Calculated properties

Within r2SCAN meta-GGA, Al$_4$Na$_2$O$_7$ (P$\bar{1}$) is found to have an electronic permittivity of 2.78, a lowest optical vibration of 75 cm⁻¹, a highest vibration at Γ, with the longitudinal shift of 1032 cm⁻¹ and a polar coupling factor 1/ε∞ − 1/ε0 of 0.284. CaSm2Se4 (I-42d) was studied in HSEsol, where its static dielectric constant equals 19.4.